Task: estimate the DD-RSH-CAM result for carbon at an interstitial site in α-quartz silicon(IV) oxide.
Answer: nearest-neighbor C-O distance (charge state +4) 1.25 Å, nearest-neighbor C-O distance (charge state +2) 1.09 Å, nearest-neighbor C-O distance (charge state 0) 1.20 Å, nearest-neighbor C-O distance (charge state -1) 1.32 Å and nearest-neighbor C-O distance (charge state -2) 1.41 Å

Task: estimate the r²SCAN result for S at a vacancy trap site in iridium (Fm-3m) (sulfur with 8 Ir in its first coordination shell) (remark: not checked against measurements; the small cell strains the interstitial, raising its energy).
Answer: interstitial S–vacancy binding energy without zero-point correction (positive = attractive) 4.19 eV and vacancy trapping energy of interstitial sulfur with zero-point correction (positive when trapping is favorable) 4.23 eV

Task: estimate the r2SCAN+rVV10 result for TaCl5 adsorbate on a fluorinated wurtzite-type ZnO(10-10) slab, 11.9 F atoms/nm² (adsorbed without dissociation, 0.75/nm²) (remark: the surface is metastable, as it has a lower form; at best metastable, as a reacted form is lower in r2SCAN+rVV10; a bond of the surface opens).
Answer: E_def(surface) 2.53 eV, adsorbate contribution to the deformation energy 1.26 eV, interaction energy of the strained adsorbate and surface in the distortion/interaction analysis -5.46 eV, nonlocal dispersion contribution to the adsorption energy -0.55 eV, ΔZPE_ads 0.03 eV and ω_max of the adsorbate (harmonic) 413 1/cm

Q: What does transition-state theory on rev-vdW-DF2//r2SCAN+rVV10 give for tricarbonyl(trimethylenemethane)ruthenium adsorbed on Cu2O(100) with 5.6 bridging OH per nm² (a model of copper's native oxide) (1.43 nm² cell, gas at 10 Pa) (remark: not checked against measurements)?
A: The base-10 logarithm of the equilibrium fractional coverage of the intact adsorbate at 250 °C, without reactions is -8.4.

Q: What does CCSD(T)//ωB97X-D3(BJ) give for the reaction MgCl(NH2)(g) + e⁻ → Mg(NH2)⁺(g) + Cl⁻(g) + e⁻ (remark: not checked against measurements)?
A: The thermochemical threshold at 0 K is 8.41 eV.

Task: estimate the transition-state theory on optB88-vdW//r2SCAN+rVV10 result for the reaction O-H* + MoCl5 → O-MoCl4* + HCl at a full inhibitor layer of butylphosphonic acid (bound by BuPO3H2 + OH* → PC4H10O3* + H2O; 3.4 per nm²) on amorphous TiO2 with 4.1 OH per nm² (1.46 nm² cell, gas at 10 Pa) (remark: not checked against measurements; from a constrained structure, not a true saddle; one patch of a glass that a learned potential made; with estimated vibrations).
Answer: lg(k/s⁻¹) for the reaction starting from the adsorbed state, 400 °C -10.4

Q: What does PBEsol ΔSCF on r2SCAN+rVV10 geometries give for an F atom (bonded to Al of the surface; accepting an H bond from O) of reacted HF (split into F (on Al) and H (on O)) on bare a-Al2O3 (θ = 0.90 nm⁻²) (remark: not checked against measurements; one small patch, and a learned potential made the glass; other products may be lower)?
A: The F 1s core-level shift with respect to H-bound F in gaseous HF is -3.03 eV.

Task: estimate the r2SCAN (VASP) result for Bi_Au at the (111) CTB in gold (Fm-3m).
Answer: relaxation volume Ω_rel in the bulk-like region distant from the fault 11.4 Å3

Task: estimate the ωB97M-V//ωB97X-D3(BJ) result for the AsF2 + F⁺ + 2e⁻ channel in the electron ionization of gas-phase AsF3 (remark: not checked against measurements).
Answer: thermochemical threshold at 0 K 22.39 eV

Q: What does HSE06-D3(BJ)//r2SCAN+rVV10 with a ωB97M-V cluster correction give for the etch step (*Si)GeHF2 + HF(g) → *SiH + GeHF3(g) (HF breaking the last Ge-Si back bond) on slab of Si(111) whose top-layer atoms are each capped with one H (supercell cross-section 1.15 nm²) (remark: not checked against measurements)?
A: The pre-reaction adsorption energy (negative = favorable) is -0.33 eV, the ΣE(isolated products) − ΣE(isolated reactants) is -0.05 eV, the energy of the adsorbed products relative to the separated reactants is -0.23 eV and the desorption energy of the gas-phase product is 0.18 eV.

Task: estimate the PBE0-D3(BJ)//ωB97X-D3(BJ) result for gas-phase OH⁺ formation via e⁻ + Ta(OH)3 → Ta(OH)2 + OH⁺ + 2e⁻ (remark: not checked against measurements; a ground state's spin is unsure).
Answer: thermochemical threshold at 0 K 18.12 eV

Task: estimate the RPBE//rev-vdW-DF2 result for the reaction WOF4(g) + 5 SiH2I2(g) → WSi2(s) + 2 SiF2(g) + SiO(g) + 10 HI(g) (remark: this method missed its lab check, putting depositions too far uphill).
Answer: reaction energy without zero-point or thermal corrections 6.87 eV, ΔG at 200 °C with each gas at 1 bar 2.00 eV, ΔG at 300 °C with each gas at 1 bar 1.10 eV and ΔG at 400 °C with each gas at 1 bar 0.20 eV